{"formula": "methylated amorphous SiO2 (a model of SiOCH), with 2.8 Si-CH3 and 1.4 OH per nm²", "case": "reaction O-[C3H9Si]* + Ta(NtBu)(NMe2)3 → O-Ta(NtBu)(NMe2)2* + [C3H9Si]NMe2 (Ta(NtBu)(NMe2)3 = (tert-butylimido)tris(dimethylamido)tantalum) at a full inhibitor layer of (dimethylamino)trimethylsilane (bound by SiMe3(NMe2) + H* → SiC3H9* + C2H7N; 0.7 per nm²), 1.45 nm² cell, gas at 10 Pa", "xc": "transition-state theory on optB88-vdW//r2SCAN+rVV10", "remark": "not checked against measurements; from a constrained structure, not a true saddle; one patch of a glass that a learned potential made; the slab may have a lower form; with estimated vibrations", "log10 of the rate constant from the adsorbed state in s⁻¹ at 250 °C": -6.2}